First-principles data

hybrid DFT (HSE06) predicts that As<sub>2</sub>Te<sub>3</sub> (space group P2<sub>1</sub>/c) has a calculated least direct gap of 1.29 eV and a calculated band gap with spin-orbit coupling of 1.07 eV. Experimentally, it has a band gap of 1.0 eV.
DFT (r2SCAN) predicts that Ca<sub>3</sub>WO<sub>6</sub> (space group R3) has a calculated least direct gap of 3.98 eV.
DFT (r2SCAN) predicts that NiVO<sub>3</sub> (space group P-1) has a calculated least direct gap of 0.53 eV.
hybrid DFT (HSE06) predicts that KBaScPoO<sub>6</sub> (space group F-43m) has a calculated least direct gap of 2.69 eV.
hybrid DFT (HSE06) predicts that SrNb<sub>2</sub>O<sub>4</sub> (space group Pbcm) has a calculated least direct gap of 2.29 eV and a calculated band gap with spin-orbit coupling of 1.94 eV.
DFT (r2SCAN) predicts that Y<sub>4</sub>MgW<sub>2</sub>O<sub>12</sub> (space group C2/m) has a calculated least direct gap of 1.86 eV.
hybrid DFT (HSE06) gives Sc<sub>2</sub>WO<sub>6</sub> (space group P321) a calculated least direct gap of 4.67 eV and a calculated band gap with spin-orbit coupling of 4.49 eV.
r2SCAN+U gives infinite-layer BaCuO<sub>2</sub> a calculated least direct gap of 1.03 eV.